Computed values

DFT-r2SCAN run on Cu2NiS3 (#9) finished: electrons per atom (filled shells, Cu 3d) = 9.5, band centre from the Fermi level (filled shells, Cu 3d) = -2.64 eV, electrons per atom (filled shells, Ni 3d) = 8.5, band centre from the Fermi level (filled shells, Ni 3d) = -2.61 eV, electrons per atom (filled shells, S 3p) = 4.8, band centre from the Fermi level (filled shells, S 3p) = -3.85 eV
DFT-r2SCAN run on Ca2HfP4Ta (#10) finished: quadrupole coupling size (Ta) = 738 MHz, highest NQR line (Ta) = 150 MHz